First-principles data

According to DFT (PBEsol), tungsten diboride in R-3m has a density of states within about 0.2 eV of the Fermi energy of 0.295 states/eV per atom, an unscreened plasma energy averaged over polarisation directions of 6.732 eV, a Drude ħω_p (ab-plane component) of 6.068 eV, a Drude ħω_p (c-axis component) of 7.895 eV, a direction-averaged resistivity scaling figure of merit (ρ_0λ) of 8.161 10⁻¹⁶ Ω m² and a basal-plane ρλ of 9.399 10⁻¹⁶ Ω m².
According to DFT (PBEsol), NbIr in Pmma has a density of states within about 0.2 eV of the Fermi energy of 0.964 states/eV per atom and an average v_F of 4.240 10⁵ m/s.
According to DFT (PBEsol), W in Im-3m has a density of states within about 0.2 eV of the Fermi energy of 0.450 states/eV per atom, an average v_F of 8.213 10⁵ m/s, an arithmetic mean of the Voigt and Reuss shear moduli of 157.8 GPa, an E_Hill of 407.6 GPa, an elastic tensor component C11 of 548.6 GPa and an elastic tensor component C12 of 215.8 GPa. Measurements on it find a shear modulus of 160.6 GPa (bcc), a Young's modulus of 406 GPa (bcc, 298 K), a C11 of 501 GPa (bcc, single crystal, 298 K) and a C12 of 198 GPa (bcc, single crystal, 298 K).
According to RPBE, La2CuTiS6 in Fm-3m has a density of states within about 0.2 eV of the Fermi energy of 0.303 states/eV per atom.
According to DFT (PBEsol), PtPdSi2 in Pmn21 (+2.4% uniaxial strain along [100]) has a density of states within about 0.2 eV of the Fermi energy of 0.226 states/eV per atom, an energy relative to the unstrained structure of 3.111 meV atom⁻¹ and a uniaxial tensile stress (negative in compression) of 2.763 GPa.
According to r2SCAN meta-GGA, LuTiSO6 in P312 has a density of states within about 0.2 eV of the Fermi energy of 0.480 states/eV per atom.
At the DFT (PBEsol) level, In2GaAlSe6 in R3 (+2% uniaxial strain along [0001]) (remark: doubtful) shows a density of states within about 0.2 eV of the Fermi energy of 0.021 states/eV per atom.
At the DFT (PBEsol) level, tr6-calcium disilicide (started as R-3m (form 2)) shows a density of states within about 0.2 eV of the Fermi energy of 0.176 states/eV per atom, an unscreened plasma energy averaged over polarisation directions of 2.941 eV, a Drude ħω_p (c-axis component) of 2.369 eV, a direction-averaged resistivity scaling figure of merit (ρ_0λ) of 37.66 10⁻¹⁶ Ω m², a basal-plane ρλ of 31.11 10⁻¹⁶ Ω m² and a ρ_0λ along c of 65.06 10⁻¹⁶ Ω m².
According to r2SCAN meta-GGA, TaNbWC3 in Imm2 has a density of states within about 0.2 eV of the Fermi energy of 0.381 states/eV per atom.
According to r2SCAN meta-GGA, Na3ScAs2 in Cmmm (at 2 GPa) has a density of states within about 0.2 eV of the Fermi energy of 0.282 states/eV per atom.
According to SCAN, Ge2Si5C in Pm has a density of states within about 0.2 eV of the Fermi energy of 0.088 states/eV per atom.
At the DFT (PBEsol) level, TiNbC2 in P4/mmm shows a density of states within about 0.2 eV of the Fermi energy of 0.317 states/eV per atom, an average v_F of 6.275 10⁵ m/s, an arithmetic mean of the Voigt and Reuss shear moduli of 220.0 GPa, an E_Hill of 529.0 GPa, an elastic tensor component C11 of 575.3 GPa and an elastic tensor component C12 of 196.4 GPa.